{"compound": "Ti2Cu2WRu3", "space_group": "No. 99", "method": "rMS-RPBEl", "DOS within ~0.2 eV of E_F [states/eV per atom]": 0.649}
{"compound": "MgPd5AlGa", "space_group": "No. 107", "method": "r2SCAN", "DOS within ~0.2 eV of E_F [states/eV per atom]": 0.330}
{"compound": "Ba2SrGaO", "space_group": "No. 123", "method": "HSE06", "DOS within ~0.2 eV of E_F [states/eV per atom]": 0.518, "Voigt–Reuss–Hill shear modulus [GPa]": 21.97, "Young's modulus (Voigt–Reuss–Hill average) [GPa]": 54.43, "elastic stiffness constant C11 [GPa]": 58.37, "elastic stiffness constant C12 [GPa]": 10.26, "elastic stiffness constant C13 [GPa]": 28.98}
{"compound": "Y2Pt3PdZn2", "space_group": "No. 156", "method": "r2SCAN+SOC", "DOS within ~0.2 eV of E_F [states/eV per atom]": 0.389}
{"compound": "Ti4NiRh", "space_group": "No. 123", "system": "-3% biaxial strain in the (001) plane, other dimensions held", "method": "r2SCAN", "remark": "doubtful: the average over energy may be far from the value at the Fermi level itself, and can even change the other way", "DOS within ~0.2 eV of E_F [states/eV per atom]": 0.598}
{"compound": "β-chromium heminitride", "system": "at 16 GPa", "method": "r2SCAN", "DOS within ~0.2 eV of E_F [states/eV per atom]": 0.997}
{"compound": "TaTi2S2Se4", "space_group": "No. 8", "system": "-1.5% biaxial strain in the (001) plane", "method": "r2SCAN+D3(BJ)", "DOS within ~0.2 eV of E_F [states/eV per atom]": 0.398, "elastic strain energy [meV/atom]": 5.031, "average in-plane stress (σ_xx + σ_yy)/2 (tensile > 0) [GPa]": -2.523}
{"compound": "ZrHf4Co", "space_group": "No. 123", "system": "on the lattice of ZrTi4Co", "method": "r2SCAN", "DOS within ~0.2 eV of E_F [states/eV per atom]": 0.818}
{"compound": "cobalt arsenide sulfide (CoAsS)", "space_group": "No. 31", "system": "started as Pmn21", "method": "revTPSS", "DOS within ~0.2 eV of E_F [states/eV per atom]": 0.069}
{"compound": "PtAg3", "space_group": "No. 139", "method": "HSE06", "DOS within ~0.2 eV of E_F [states/eV per atom]": 0.230, "mean Fermi velocity ⟨v_F⟩ [10⁵ m/s]": 11.92, "Voigt–Reuss–Hill shear modulus [GPa]": 38.08, "Young's modulus (Voigt–Reuss–Hill average) [GPa]": 103.5, "elastic stiffness constant C11 [GPa]": 153.1, "elastic stiffness constant C12 [GPa]": 99.11}
{"compound": "LaYMgAl", "space_group": "No. 99", "method": "LDA", "DOS within ~0.2 eV of E_F [states/eV per atom]": 0.886, "mean Fermi velocity ⟨v_F⟩ [10⁵ m/s]": 2.158}
{"compound": "Mg5Zr4", "space_group": "No. 139", "system": "-2% biaxial strain in the (110) plane", "method": "TASK", "DOS within ~0.2 eV of E_F [states/eV per atom]": 0.535}
{"compound": "CeNiCd", "space_group": "No. 189", "method": "PBEsol", "DOS within ~0.2 eV of E_F [states/eV per atom]": 1.739}
{"compound": "HfZrMoSe6", "space_group": "No. 146", "method": "optB88-vdW", "DOS within ~0.2 eV of E_F [states/eV per atom]": 0.433, "spin polarization near the Fermi level [%]": 59.02, "largest atomic spin magnetic moment [μB]": 1.458}
{"compound": "Nb6CuAsP", "space_group": "No. 174", "system": "+2.4% biaxial strain in the (0001) plane", "method": "PBEsol", "DOS within ~0.2 eV of E_F [states/eV per atom]": 0.888, "elastic strain energy [meV/atom]": 13.70, "average in-plane stress (σ_xx + σ_yy)/2 (tensile > 0) [GPa]": 5.574}
{"compound": "Hf2WSe3Te3", "space_group": "No. 156", "method": "LDA", "DOS within ~0.2 eV of E_F [states/eV per atom]": 0.254}
{"compound": "Sn2TiS3Te3", "space_group": "No. 156", "method": "rev-vdW-DF2", "remark": "doubtful", "DOS within ~0.2 eV of E_F [states/eV per atom]": 0.492}
{"compound": "rhenium(VI) fluoride (ReF6)", "space_group": "No. 148", "method": "LDA", "DOS within ~0.2 eV of E_F [states/eV per atom]": 1.014, "spin polarization near the Fermi level [%]": 96.42, "largest atomic spin magnetic moment [μB]": 0.747}
{"compound": "CoRhAs2", "space_group": "No. 11", "method": "HSE06", "DOS within ~0.2 eV of E_F [states/eV per atom]": 0.341}
{"compound": "IrSnTe4", "space_group": "No. 10", "method": "HSE06", "DOS within ~0.2 eV of E_F [states/eV per atom]": 0.295}
{"compound": "RhNiZnGa", "space_group": "No. 216", "system": "+2.4% biaxial strain in the (110) plane", "method": "r2SCAN", "DOS within ~0.2 eV of E_F [states/eV per atom]": 0.452, "mean Fermi velocity ⟨v_F⟩ [10⁵ m/s]": 4.876, "elastic strain energy [meV/atom]": 10.91, "average in-plane stress (σ_xx + σ_yy)/2 (tensile > 0) [GPa]": 5.638}
{"compound": "Ni3AlZn2Ga", "space_group": "No. 12", "system": "-1.6% biaxial strain in the (010) plane", "method": "r2SCAN", "DOS within ~0.2 eV of E_F [states/eV per atom]": 0.470, "elastic strain energy [meV/atom]": 6.232, "average in-plane stress (σ_xx + σ_yy)/2 (tensile > 0) [GPa]": -4.777}
{"compound": "SbTeSe3", "space_group": "No. 11", "system": "at 1.5 GPa", "method": "r2SCAN+D4", "remark": "doubtful: the cell's symmetry or starting geometry may have kept it from a lower structure", "DOS within ~0.2 eV of E_F [states/eV per atom]": 0.363}
{"compound": "HfTa2SiC4", "space_group": "No. 156", "method": "LDA", "DOS within ~0.2 eV of E_F [states/eV per atom]": 0.205}
{"compound": "Sr2Ni3", "space_group": "No. 164", "method": "MS-B86bl", "DOS within ~0.2 eV of E_F [states/eV per atom]": 0.840}
{"compound": "Nb3W2", "space_group": "I4/mmm", "method": "rMS-RPBEl", "DOS within ~0.2 eV of E_F [states/eV per atom]": 0.807}
{"compound": "CsTlTaCl6", "space_group": "No. 156", "system": "+1.5% biaxial strain in the (0001) plane", "method": "LDA", "DOS within ~0.2 eV of E_F [states/eV per atom]": 1.072}
{"compound": "LaNi", "space_group": "P63/mmc", "method": "r2SCAN+rVV10", "DOS within ~0.2 eV of E_F [states/eV per atom]": 0.911, "mean Fermi velocity ⟨v_F⟩ [10⁵ m/s]": 3.725}
{"compound": "SrPtPb6", "space_group": "No. 123", "method": "AM05", "DOS within ~0.2 eV of E_F [states/eV per atom]": 0.483}
{"compound": "MoPd8", "space_group": "No. 139", "system": "+0.75% biaxial strain in the (001) plane", "method": "r2SCAN-L", "remark": "doubtful: the average over energy may be far from the value at the Fermi level itself, and can even change the other way", "DOS within ~0.2 eV of E_F [states/eV per atom]": 0.872}
{"compound": "CoFe", "space_group": "Pmma", "method": "PBEsol+SOC", "remark": "not the ground state", "DOS within ~0.2 eV of E_F [states/eV per atom]": 1.794, "largest atomic spin magnetic moment [μB]": 0.889, "maximum on-site orbital magnetic moment (absolute value) [μB]": 0.023, "observed": "CoFe (CuZn type, Pm-3m): ordered moment 3 μB (for Fe, ordered state)"}
{"compound": "Ta6V2Pd", "space_group": "No. 71", "method": "HSE06", "DOS within ~0.2 eV of E_F [states/eV per atom]": 0.637}